DFT results

According to DFT (PBE), a neutral La vacancy in a sheet of LuLaTe6 (32-atom cell) has a thickness excluding van der Waals radii of 9.318 Å, an average outward movement of the atoms coordinating the defect site of -0.028 Å and a greatest distance moved by any host atom of 0.077 Å. At the DFT-LDA level, Si substituting for N in CuAu-ordered AlGaN2 (P-4m2) (1 in 16) shows an a-axis lattice constant of 3.168 Å, a lattice parameter c of 4.480 Å, an average nearest-neighbor distance at the 4-coordinate dopant site of 2.246 Å and an atomic volume change ΔΩ/Ω0 of 5.161 %. At the HSE06@PBE level, GaPSe4 (#82) shows a theoretical min. direct gap of 2.777 eV. At the SevenNet-l3i5 (machine-learned potential) level, HfTiSi4 (#38) shows a wavenumber of the lowest-lying optical phonon at the Brillouin zone centre (negative if imaginary) of 125.3 cm-1. According to DFT-LDA, MnTe2 (Pa-3) has an a-axis lattice constant of 6.212 Å. At the DFT (PBEsol) level, the neutral N vacancy (next to 1 Hf and 5 Zr) in HfZr3NbN5 (#8) (supercell of 30 atoms) shows an average outward movement of the atoms coordinating the defect site of 0.050 Å and a greatest distance moved by any host atom of 0.055 Å. According to PBE0@PBE, HfSiO4(110) surface (#216) (slab thickness = 5.8 Å) has a theoretical min. direct gap of 3.443 eV. According to PET-MAD-S 1.6 (machine-learned potential), the (11-20) surface of ScCu2N2Cl (P-6m2) (6.3 Å film) has a surface energy σ of 0.71 J/m2. According to RPBE+D3, wurtzite InP(10-10) surface (slab thickness = 7.1 Å) (remark: doubtful: it includes the strain energy of another functional's geometry) has a surface energy σ of 0.63 J/m2. When InP (F-43m) is measured, the surface energy is 0.86 J/m² ((110) face, fracture surface energy). According to SevenNet-l3i5 (machine-learned potential), ZrSe2 (#29) has an average volume per atom of 23.6 Å3/atom. According to DFT (PBE), O substituting for N (site 1 of 3) in HfZr4N5 (C2/m) (1 in 15) (remark: doubtful: it includes the strain energy of another functional's geometry) has a ΔE_sub of -1.32 eV. At the DFT (PBEsol) level, a Fe dopant on a Co site (6-fold site) in Co3S4 (#141) (site fraction 1/12) (remark: doubtful) shows a density of states within about 0.4 eV of the Fermi energy of 0.654 states/eV per atom and a spin polarization ratio near the Fermi energy of -3.72 %. According to TPSS, MgSiO3 ilmenite has a theoretical min. direct gap of 6.091 eV. In experiments on MgSiO3 (enstatite, Pbca), the band gap is 8.8 eV (300 K, normal-incidence specular reflectance). According to DFT (PBE), Cu8SbAs3 (#38) has a density of states within about 0.4 eV of the Fermi energy of 0.320 states/eV per atom. According to rVV10, neutral antisite Te on the Se sublattice (site 1 of 4) in WMoSe2Te2 (#156) (48-site supercell, all Δμ = 0 relative to the elemental phases) has a defect formation enthalpy ΔHf of 0.66 eV. According to PET-OMat-S (machine-learned potential), a neutral N vacancy (site 2 of 2) in orthorhombic MgSiN2 (Pna21) (32-atom cell, from the pure elements) has a defect formation enthalpy ΔHf of 4.42 eV.